DFT results

- gas-phase ion-pair formation e⁻ + MoCl4(OiPr) → MoCl4⁻ + OiPr⁺ (rearranged) + e⁻: B2GP-PLYP-D3(BJ)//ωB97X-D3(BJ) (remark: not checked against measurements) thermochemical threshold energy at 0 K 5.66 eV
- the gas-phase dissociation BMe2(OH2) → BMe2 + H2O: CCSD(T)//ωB97X-D3(BJ) (remark: not checked against measurements) bond dissociation energy at 0 K 0.18 eV
- the reaction SiClI3* → SiClI2* + I* on Si-terminated TiSi(210) (axes b < c < a): optB88-vdW//rev-vdW-DF2 (remark: not checked against measurements; an adsorbate has partly split) reaction energy (each species adsorbed separately) -0.73 eV
- gas-phase dissociation Ti(OMe)4⁻ → Ti(OMe)3⁻ + OCH3: ωB97M-V//ωB97X-D3(BJ) (remark: not checked against measurements) dissociation energy at 0 K 4.25 eV
- (0001) face of beta-Si3N4 bearing 6.0 NH2 and 6.0 NH species per square nanometre, N atom (in Cl4H5HfN3Ta; bonded to H, Ta and Hf) of the adsorbed product of the step Hf-N-H* + TaCl5 → Hf-N-TaCl4* + HCl (earlier: HfCl4 binds at N-H and loses Cl as HCl, then NH3 replaces the grafted group's Cl with NH2, releasing HCl (three times)), θ = 0.67 nm⁻²: r2SCAN+rVV10 (remark: the product may have lower forms) bond length N-H 1.01 Å, bond length N-Ta 1.90 Å, bond length N-Hf 2.16 Å, height above the adsorbate-free surface's top heavy atom 1.2 Å
- clean tungsten (110) surface, dicarbonyl(methylcyclopentadienyl)(nitrosyl)molybdenum adsorbed on a full inhibitor layer of butanethiol (bound by BuSH → C4H9* + S* + ½ H2; 2.7 per nm²), A = 1.48 nm² per cell: optB88-vdW//r2SCAN+rVV10 (remark: not checked against measurements) molecular adsorption energy (negative if bound) -0.94 eV
- Si at the coincidence interface of Mo(110) with Ti-terminated TiN(111), one solute atom per 0.98 nm², matched at 14:13 surface cells, rotated by 0.8°, TiN strained by 0.2% and -2.7%: DFT-PBEsol (remark: the same calculation in r2SCAN missed its lab check; an idealized interface, with no sites tried inside the TiN) Rice-Wang change in the work of separation per solute atom (negative if embrittling) (solute on the TiN fracture surface) 0.58 eV
- gaseous SOI2, name: diiodooxosulfur: ωB97M-V without VV10//ωB97X-D3(BJ) dipole moment 1.64 D
- nitrogen substituting for oxygen in amorphous indium gallium zinc oxide (In:Ga:Zn = 3:1:2), oxygen position formerly bound to one gallium (1.95 Å) and three indium atoms (2.08, 2.19, 2.27 Å): HISS (remark: a learned potential made the glass; not checked against measurements, and a related check on crystals missed; a single hole may be bound too weakly; one site in one model) effective correlation energy U -0.75 eV
- dissociative electron attachment to gas-phase AsFBr yielding Br⁻ and AsF: ωB97M-V//ωB97X-D3(BJ) (remark: not checked against measurements) thermochemical threshold energy at 0 K -0.56 eV
- amorphous In2O3, O atom (bonded to 4 In; 2.77 Å from the defect) at an O vacancy (charge +2; the missing O was bonded to 3 In; nearest metals In at 2.5 Å, In at 2.7 Å, In at 2.8 Å, In at 2.9 Å and In at 3.6 Å): LAK on r2SCAN geometries (remark: such values missed their lab check; a learned potential made the glass) quadrupole coupling C_Q of ¹⁷O 2.47 MHz
- a Si dangling bond (backed by two Si and one O) near the interface of SiO2 on Si(001) under 1.5% biaxial tension, 0.7 Å into the Si from interface 2, total charge 0, reaction: Si• + H2 → Si-H + H: r2SCAN + harmonic transition-state theory (remark: one path at one site in one model; the released atom ends up bonded, not free; only H's modes are counted; no tunnelling; the same calculation in HSE06 missed its lab check) kinetic isotope effect on the forward rate, hydrogen over deuterium (at 125 °C) 4.7, kinetic isotope effect on the forward rate, hydrogen over deuterium (at 400 °C) 2.9, kinetic isotope effect on the reverse rate, hydrogen over deuterium (at 125 °C) 4.0, kinetic isotope effect on the reverse rate, hydrogen over deuterium (at 400 °C) 2.3
- cyclo[CH(SiI)CHCHCHCH]* -> cyclo[CH(Si)CHCHCHCH]* + I* on Si-terminated CoSi2(111): harmonic transition-state theory on r2SCAN+rVV10//rev-vdW-DF2 (remark: the same calculation in rev-vdW-DF2 missed its lab check on barriers) log10 of the forward rate constant in s⁻¹ (200 °C) 10.5, log10 of the forward rate constant in s⁻¹ (300 °C) 11.3, log10 of the forward rate constant in s⁻¹ (400 °C) 11.8, log10 of the backward rate constant in s⁻¹ (300 °C, per site at unit coverages) 4.7
- Si(100)-(2×1), with one H on each dimer atom, band of the bend of SiH bonded to three Si (10 modes per cell) at the reacting site before the step Si-H* + MoCl5 → Si-MoCl4* + HCl, 1.2 nm² cell: rev-vdW-DF2 harmonic wavenumber (intensity-weighted mean) 595 cm-1
- elementary step SiH3I* + * → SiH3* + I* on Mo(111): RPBE//rev-vdW-DF2 (remark: it probably has a faster way to split; no saddle, as the path falls straight to the products; a reactant or product has no intact minimum) energy of the proposed path's top relative to the gas-phase reactant -1.43 eV
- adsorbate-free Ir(111), Zr atom (bonded to 4 N, and to 2 Ir of the surface) of intact adsorbed Zr(NMe2)4, θ = 0.98 nm⁻²: r2SCAN ΔSCF on r2SCAN+rVV10 geometries (remark: its lab check passed, but had no case like this; its calibration, in a metal, may not carry over; less sure for a transition metal in a compound) core-level Zr 3d5/2 binding energy (from the Fermi level, calibrated to one measured line) 180.05 eV
- fourth intermediate in the aqueous cleavage of the Si-N bond of Si(NH2)2F-N(SiH3)2 (a cluster model of silicon nitride) by acid hydrolysis with H3O⁺, 3 further explicit waters, etchant at 1 mol/L, associative path; at this point: adduct: B3LYP-D4/C-PCM Si-N distance (bond to the leaving group) 1.795 Å
- aqueous cleavage of the Si-H bond of Si(NH2)3-H (a cluster model of hydrogen-rich nitride or polysilazane) by water, associative pathway in pure water, 3 extra explicit H2O: r2SCAN-D4/SMD//B3LYP-D4 (remark: this method missed its lab check) Gibbs energy of the reactant complex relative to the separated reactants (25 °C) 7.2 kJ/mol, Gibbs energy of the first transition state relative to the separated reactants (Si-O forms and H transfer, 25 °C) 59.7 kJ/mol, Gibbs energy of the first intermediate relative to the separated reactants (adduct, 25 °C) -21.1 kJ/mol, Gibbs energy of the second transition state relative to the separated reactants (Si-O forms and 2 H transfers, 25 °C) 47.1 kJ/mol, Gibbs energy of the second intermediate relative to the separated reactants (adduct, 25 °C) -29.1 kJ/mol, Gibbs energy of the third transition state relative to the separated reactants (Si-H breaks, 25 °C) 37.0 kJ/mol
- ruthenium metal (P6_3/mmc), (1 1 -2 11) face, unreconstructed (0001) vicinal: r2SCAN+rVV10 on rescaled PBEsol geometries (remark: not checked against measurements) work function 4.67 eV
- bare Cu(111), reaction HfCp(NMe2)3 → C11H22HfN3* + H* (by C-H scission; HfCp(NMe2)3 = (cyclopentadienyl)tris(dimethylamido)hafnium) at a full inhibitor layer of aniline (bound by aniline → C6H6N* + ½ H2; 5.4 per nm²), less one molecule per cell,, 1.48 nm² cell, gas at 10 Pa: transition-state theory on optB88-vdW//r2SCAN+rVV10 (remark: not checked against measurements; a product has no bond to the surface, and might desorb; an unconfirmed saddle; with estimated vibrations) log10 of the reverse rate constant in s⁻¹ (250 °C) -3.0
- gallium(III) nitride, As_Ga center, neutral charge state, isotropic average: PBEsol (partly with r2SCAN force constants) + T-matrix and Boltzmann transport (remark: the same calculation in r2SCAN missed its lab check) threshold defect concentration (lowering the lattice thermal conductivity at 300 K by 10%) 5e+18 cm⁻³, threshold defect concentration (lowering the lattice thermal conductivity at 300 K by 50%) 7.6e+19 cm⁻³
- gaseous IrBr3, name: iridium tribromide: CCSD(T)//ωB97X-D3(BJ) (remark: not checked against measurements) vertical ionization energy 9.18 eV, vertical electron affinity 3.23 eV
- TiN(111), with a full layer of O in the places of the next N, after adsorbing 3.2 F per nm², surface area of 0.93 nm² per cell: rev-vdW-DF2//r2SCAN+rVV10 (remark: a rebuilt layer, which a real surface needn't reach) work function 6.06 eV, change in work function from the unmodified surface 0.25 eV
- metathesis reaction TaF5 + SiH2Cl2 → TaClF4 + SiH2ClF in the gas phase: ωB97X-D3(BJ) activation entropy at 298 K and 1 bar (from separated reactants, singlet path) -168.1 J/(mol K), zero-point contribution to the activation enthalpy (from separated reactants, singlet path) 3.8 kJ/mol
- amorphous SiO2 with 4.1 OH per nm², reaction O-[C5H13O2Si]* + MoF6 → O-MoF5* + [C5H13O2Si]F at a full inhibitor layer of trimethoxy(propyl)silane (bound by Si(nPr)(OMe)3 + H* → SiC5H13O2* + CH4O; 2.8 per nm²), less one molecule per cell,, 1.45 nm² cell: rev-vdW-DF2//r2SCAN+rVV10 (remark: not checked against measurements; one patch of a glass that a learned potential made; the separated products may be too high; the slab has a lower form) reaction energy (from the separated reactants to the separated products) 0.04 eV
- clean amorphous Al2O3 surface, intact adsorbed H2O, θ = 0.90 nm⁻²: r2SCAN on r2SCAN+rVV10 geometries (remark: one small patch, and a learned potential made the glass; at best metastable, as a reacted form is lower) shift of the vacuum level by the adsorbate (relative to the adsorbate-free surface) -0.29 eV
- monoclinic HfO2 (P21/c), Pd on Hf's site: DFT-HSE06 distance from the Pd atom to its nearest neighbour, O (charge 0) 1.93 Å, displacement of the Pd atom from the lattice site (charge 0) 0.29 Å, distance from the Pd atom to its nearest neighbour, O (charge -1) 1.96 Å, displacement of the Pd atom from the lattice site (charge -1) 0.29 Å, distance from the Pd atom to its nearest neighbour, O (charge -2) 1.95 Å, displacement of the Pd atom from the lattice site (charge -2) 0.79 Å
- reaction TiF4* + Si* → TiF3* + SiF* on Si-terminated C54-TiSi2(111): harmonic transition-state theory on optB88-vdW//rev-vdW-DF2 (remark: the same calculation in rev-vdW-DF2 missed its lab check on barriers; the surface itself rearranges; the saddle is only one stage's, and another may be higher; DFT didn't follow the whole path) log10 of the forward rate constant in s⁻¹ (200 °C, per site at unit coverages) 7.8, log10 of the forward rate constant in s⁻¹ (300 °C, per site at unit coverages) 8.6, log10 of the forward rate constant in s⁻¹ (400 °C, per site at unit coverages) 9.1
- gas-phase addition pathway from OsO4 + CH4 to OsO2(CH3O)(OH): ωB97X-D3(BJ) Hirshfeld charge on the Os in the first reactant 0.97 e, H-C distance (reacting bond in the second reactant) 1.10 Å, H-C Mayer bond order (reacting bond in the second reactant) 1.00
- AlH(N(CH3)3) adsorbed at the Al/Co-terminated (110) face of CoAl: optB88-vdW//rev-vdW-DF2 (remark: the same calculation in rev-vdW-DF2 missed its lab check) formation energy (against Al(s), CH4(g), NH3(g) and H2(g)) 0.06 eV
- gaseous SiCpH3, name: (cyclopentadienyl)silane: ωB97M-V without VV10//ωB97X-D3(BJ) dipole moment 0.36 D
- gaseous TeF6, name: tellurium hexafluoride: r2SCAN-D4//ωB97X-D3(BJ) (remark: not checked against measurements) vertical ionization energy 14.38 eV, adiabatic ionization energy 14.44 eV, vertical electron affinity 1.60 eV, anion vertical detachment energy 4.06 eV